DFT (LDA) predicts that body-centered cubic Pt (remark: doubtful: it includes the strain energy of another functional's geometry) has an energy relative to fcc of 121.5 meV atom⁻¹.

MACE-MPA-0 (machine-learned potential) predicts that MnPdNi2 (space group R3m) (remark: not the ground state) has a frequency of the lowest Γ-point optical mode (negative values denote imaginary frequencies) of 79.33 cm⁻¹.

DFT-PBE predicts that In$_{2}$GaAlSe$_{6}$ (space group R3) has a bulk modulus of 61 GPa.

MACE-MPA-0 (machine-learned potential) predicts that ordered Ta$_{0.5}$Nb$_{0.5}$P (space group Imm2) (under uniaxial strain of +0.5% in the [100] direction) has a volume per atom of 16 Å³ per atom.

DFT-PBEsol predicts that TiGeSi4N8 (space group Pm) has a ρ$_{calc}$ of 3.621 g cm⁻³, an average nearest-neighbour interatomic distance of 1.753 Å, a unit-cell edge length a of 7.771 Å, a b of 2.975 Å, a c of 7.813 Å and an interaxial angle β in the conventional cell of 118.9 °.

DFT-r2SCAN gives KLaSn$_{2}$O$_{6}$ (space group P4/mmm) (biaxial ε$_{∥}$ = +3%, (001) plane) an out-of-plane strain normal to (001) of -1.621 %.

DFT (LDA) predicts that Hg2SnSe2Te (space group I4/mmm) has a volume per atom of 25 Å³ per atom.

LAK gives CoAg (space group P-3m1) (fixed CoCu cell) a DOS near E$_{F}$ (about ±0.2 eV) of 0.381 states/eV per atom, an average Fermi velocity of 6.693 10⁵ m/s, a spin polarization near the Fermi level of -43.30 % and a max. atomic spin moment m$_{s}$ of 1.795 μB.

DFT (LDA) predicts that In$_{3}$GaAlSb$_{5}$ (space group Cm) has a calculated band gap E$_{g}$ of 0.0 eV.

SCAN predicts that Ru4GeSi3 (space group R3) (remark: doubtful: it includes the strain energy of another functional's geometry) has a formation enthalpy of -0.6 eV atom⁻¹.

DFT (LDA) predicts that MnCo (space group P-6m2) has a DOS near E$_{F}$ (about ±0.2 eV) of 1.247 states/eV per atom and an average Fermi velocity of 3.288 10⁵ m/s.

DFT-PBE gives a two-dimensional structure of HfTiS$_{2}$Se$_{2}$ (uniaxial strain of +2.4% parallel to the shortest primitive vector, no Poisson relaxation) a calculated band gap E$_{g}$ of 0.2 eV.

SevenNet-0+D3(BJ) (machine-learned potential) predicts that BiSb3Se3Te3 (space group R3m) has a frequency of the lowest Γ-point optical mode (negative values denote imaginary frequencies) of 15.34 cm⁻¹.

DFT-PBEsol predicts that ZrSi$_{5}$C$_{6}$ (space group P3m1) (remark: without LO-TO splitting) has an ω$_{max}$(Γ) of 914 cm⁻¹.

DFT-PBEsol gives ordered W$_{0.4}$Mo$_{0.6}$ (space group C2/m) (under uniaxial strain of -1.5% in the [100] direction) a volume per atom of 15 Å³ per atom.

PET-OMat-S+D3(BJ) (machine-learned potential) predicts that wurtzite InN has a frequency of the lowest Γ-point optical mode (negative values denote imaginary frequencies) of 88.55 cm⁻¹.

MACE-MPA-0 (machine-learned potential) predicts that La2HfN2O2 (space group P-6m2) has a frequency of the lowest Γ-point optical mode (negative values denote imaginary frequencies) of 20.79 cm⁻¹.

DFT (LDA) gives Y$_{3}$In$_{5}$N$_{8}$ (space group Cmm2) a unit-cell edge length a of 6.646 Å, a b of 9.459 Å, a c of 6.545 Å, a ρ$_{calc}$ of 7.692 g cm⁻³, an average nearest-neighbour interatomic distance of 2.307 Å and a shortest bond length from N to its first coordination sphere of 2.252 Å.

MACE-MPA-0 (machine-learned potential) gives Sn3Ge6Si (space group R3m) a volume per atom of 26 Å³ per atom.

MACE-MPA-0 (machine-learned potential) gives CuZnO2 (space group R3m) a Voigt–Reuss–Hill shear modulus of 23.04 GPa, a Young's modulus E in the Hill approximation of 64.95 GPa, an elastic modulus C$_{11}$ of 171.2 GPa, an elastic modulus C$_{12}$ of 106.5 GPa, an elastic modulus C$_{13}$ of 84.22 GPa and an elastic modulus C$_{33}$ of 182.0 GPa.

DFT-r2SCAN gives Ti$_{4}$WC$_{2}$N$_{3}$ (space group R3m) a formation enthalpy of -1.3 eV atom⁻¹.

SCAN gives Al2GaInO6 (space group R3) (remark: doubtful) a hole conductivity effective mass (directional harmonic mean) of 1.924 m0.

DFT-PBE gives ordered In$_{0.5}$Al$_{0.5}$N (space group Pm) a hole conductivity effective mass (directional harmonic mean) of 0.750 m0.

HSE06@PBE gives Lu4O3S3 (space group Cm) a calculated band gap E$_{g}$ of 2.9 eV.